ordered Hf0.5Zr2.5Ru2 (P4/mmm); HSE12; density of states within about 0.4 eV of the Fermi level 0.355 states/eV per atom
NbAsTe (C2/m); DFT-HSE06; density of states within about 0.4 eV of the Fermi level 0.413 states/eV per atom
anti-CdI2-type Ti2O (P-3m1), N substituting for O, 11.1% N; HISS; density of states within about 0.4 eV of the Fermi level 0.216 states/eV per atom
V2CoNiSi2 (P-4m2), Co_V⁰, simulation box of 24 atoms; DFT-PBEsol; density of states within about 0.4 eV of the Fermi level 0.682 states/eV per atom; spin polarisation near the Fermi level -24.88 %
Pd3AuTe8 (C2/m), Va_Pd⁰ (site 2 of 2), simulation box of 36 atoms; r²SCAN+rVV10+SOC; density of states within about 0.4 eV of the Fermi level 0.495 states/eV per atom
YScAsSe (R3m), Va_Se⁰, simulation box of 52 atoms; optB86b-vdW; density of states within about 0.4 eV of the Fermi level 0.506 states/eV per atom
Sr3MgP (Pm-3m), neutral Sr vacancy, 40-atom cell; HISS; density of states within about 0.4 eV of the Fermi level 0.676 states/eV per atom
Ru2Co7Cu7 (P3m1); DFT-HSE06 (remark: doubtful: the cell isn't fully relaxed); density of states within about 0.4 eV of the Fermi level 0.389 states/eV per atom; spin polarisation near the Fermi level -18.69 %; largest spin moment on one atom 2.224 μB
Bi2Te3-type indium(III) telluride (R-3m), Ru_In, 1 of 14 replaced; r²SCAN+rVV10+SOC; density of states within about 0.4 eV of the Fermi level 0.294 states/eV per atom
eta-Fe5Si3; r²SCAN+rVV10; density of states within about 0.4 eV of the Fermi level 0.695 states/eV per atom; spin polarisation near the Fermi level -60.45 %; largest spin moment on one atom 2.295 μB; vs experimental value: ordered moment = 1.55 μB (D8_8 (Mn5Si3 type), for Fe, 0 K, 6g site)
TiRh4Al3 (P4/mmm), Va_Al⁰ (site 3 of 3), simulation box of 32 atoms; rev-vdW-DF2; density of states within about 0.4 eV of the Fermi level 0.374 states/eV per atom
MgFeIr2 (P4/mmm); AM05; density of states within about 0.4 eV of the Fermi level 0.927 states/eV per atom; largest spin moment on one atom 2.022 μB
Ba2SrGaO (P4/mmm); vdW-DF3-opt1; density of states within about 0.4 eV of the Fermi level 0.661 states/eV per atom
Ta2Co5NiAl4 (I4/mmm); DFT-r2SCAN; density of states within about 0.4 eV of the Fermi level 0.536 states/eV per atom; energy of mixing from TaCo3Al2 and TaNi3Al2 in the P4/mmm structure 3.070 meV/atom
L12 TiRh3; DFT-HSE06; density of states within about 0.4 eV of the Fermi level 0.593 states/eV per atom
Nb12PtSn3 (Pmmm), Va_Sn⁰ (site 1 of 2), simulation box of 32 atoms; r²SCAN+SOC; density of states within about 0.4 eV of the Fermi level 1.053 states/eV per atom